Simulation summary

With DFT-HSE06, we obtain for Nb on Hf's site next to S on O's site in monoclinic HfO2 in P21/c (charge -1, spin 1, on the O site with 3 Hf at a mean 2.08 Å, about C1 symmetry, nucleus: Hf with 6 O at 2.04 to 2.34 Å and 1 S at 2.37 Å, 4.41 Å from the atom with the most spin) (remark: hardly checked against measurements for such a metal; the isotropic part lacks core polarization) a smallest-magnitude principal value of the ¹⁷⁷Hf hyperfine tensor of 8.91 MHz, a ¹⁷⁷Hf principal hyperfine coupling constant (middle by magnitude) of 9.47 MHz and a largest-magnitude principal value of the ¹⁷⁷Hf hyperfine tensor of 11.1 MHz.